{"formula": "hieratite (potassium fluorosilicate)", "xc": "a calculation of Eu²⁺'s light (r2SCAN+U ΔSCF and a learned potential's force constants)", "width of Eu²⁺'s emission band at 300 K [meV]": 282}